Computed values

adsorbate-free Cu(111), surface Cu atom (bonded to 9 Cu, and to C of the adsorbate; 0.1 Å above the adsorbate-free surface's top heavy atom; one of 6 alike) beside reacted InMe3 (split into CH3In (on Cu) and 2 × CH3 (on Cu)), adsorbed at an areal density of 1.14/nm² by r2SCAN on r2SCAN+rVV10 geometries (remark: other products may be lower) -> ground-state q_Bader(Cu) 0.13 e, Q_Bader of Cu (final state, incl. core-hole charge) 0.63 e, max–min spread in initial-state Cu 2p3/2 chemical shifts among like atoms 0.08 eV